First-principles data

When the neutral gold self-interstitial in Pd11Au4In9 (Cmmm, no. 65) (48-atom cell, from the pure elements) is calculated with HSE06 hybrid DFT (remark: doubtful: it includes the strain energy of another functional's geometry), the formation energy is 1.78 eV. We ran HSE06 hybrid DFT on the neutral cadmium vacancy in cadmium silicon diarsenide (P-4m2, no. 115) (32-atom cell, from the pure elements) (remark: doubtful: it includes the strain energy of another functional's geometry) and found that its formation energy is 1.31 eV. We ran MACE-MPA-0 (machine-learned potential) on a neutral Si-on-Ta antisite (5-fold site) in Ta2VC2Si (I4mm) (30-atom cell, from the pure elements) and found that its formation energy is 3.12 eV. We ran MACE-MPA-0 (machine-learned potential) on the neutral gallium vacancy in CdGa2SiO6 (P-3m1, no. 164) (40-atom cell, from the pure elements) and found that its formation energy is 7.41 eV. When the neutral zirconium vacancy (site 1 of 3) in Zr8NO3 (C2/m, no. 12) (36-atom cell, from the pure elements) is calculated with r2SCAN meta-GGA, the formation energy is 3.41 eV. We ran r2SCAN meta-GGA on a neutral Ag interstitial in Ca3Pd7Ag2 (C2/m) (36-atom cell, from the pure elements) and found that its formation energy is 1.00 eV. We ran DFT (PBEsol) on the neutral palladium vacancy (next to 12 Pd) in CoPd7 (Fm-3m, no. 225) (32-atom cell, Pd-rich) and found that its formation energy is 1.45 eV. When a neutral O vacancy in Sr5Cu2O8 (I4/mmm) (45-atom cell, from the pure elements) is calculated with HSE06 hybrid DFT (remark: doubtful: it includes the strain energy of another functional's geometry), the formation energy is 1.74 eV. When a neutral Sc-on-Al antisite in YSc2Al (P4/mmm) (32-atom cell, from the pure elements) is calculated with r2SCAN meta-GGA, the formation energy is 1.64 eV. When a neutral Pd vacancy (site 3 of 5) in ZrPd12Bi3 (P4/mmm) (32-atom cell, from the pure elements) is calculated with r2SCAN meta-GGA, the formation energy is 0.82 eV. We ran HSE06 hybrid DFT on the neutral tantalum vacancy in TaNiP (Pnma, no. 62) (24-atom cell, from the pure elements) (remark: doubtful: it includes the strain energy of another functional's geometry) and found that its formation energy is 1.74 eV. When the neutral palladium vacancy (next to 8 Pd, 2 W and 2 Zn) in WPd6Zn (P4/mmm, no. 123) (32-atom cell, from the pure elements) is calculated with r2SCAN+SOC (remark: doubtful: it includes the strain energy of another functional's geometry), the formation energy is 1.91 eV. We ran DFT (PBEsol) on a neutral boron antisite on the nickel site in Hf3Rh3Ni2B (P-62m, no. 189) (27-atom cell, from the pure elements) and found that its formation energy is 0.67 eV. When the neutral lithium interstitial in Ga5BAs6 (Cm, no. 8) (72-atom cell, from the pure elements) is calculated with SCAN+rVV10 (remark: doubtful: it includes the strain energy of another functional's geometry), the formation energy is 0.00 eV. We ran r2SCAN meta-GGA on a neutral gallium antisite on the antimony site (site 1 of 5) in Ga3Al3AsSb5 (P3m1, no. 156) (36-atom cell, from the pure elements) and found that its formation energy is 1.56 eV. When a neutral arsenic antisite on the aluminum site in GaAl2BAs4 (Pmm2, no. 25) (64-atom cell, from the pure elements) is calculated with HSE06 hybrid DFT (remark: doubtful: it includes the strain energy of another functional's geometry), the formation energy is 2.94 eV.